Computed values

Crystal & System & Functional & Remark & Result \\
\hline
otherwise H-terminated Ge(001)-(2×1) & reaction I* + H* → HI(g) (recombinative desorption) at facing atoms of two dimer rows (Ge-I and Sn-H), surface supercell of 2.56 nm² & HSE06-D3(BJ)//r2SCAN+rVV10 & not checked against measurements; its electronic state is in doubt & reaction energy (to the separated products) 2.53 eV; desorption energy of the gaseous product 0.40 eV \\
the reaction SiCl3I* → SiCl3* + I* on Co/Si-terminated CoSi2(110) & - & rev-vdW-DF2 & not checked against measurements & reaction energy (each species adsorbed separately) -1.26 eV \\
OCCH$_{2}$CC(O)O* → CH$_{2}$CC(O)O* + CO* on Ir(100) & - & r2SCAN+rVV10//rev-vdW-DF2 & not checked against measurements & reaction energy (each species adsorbed separately) -0.94 eV \\
the reaction (EtCp)* → cyclo[C(CH2CH2)CHCHCHCH]* + H* on Al/Ru-terminated RuAl(110) & - & optB88-vdW//rev-vdW-DF2 & not checked against measurements & reaction energy (each species adsorbed separately) -0.11 eV \\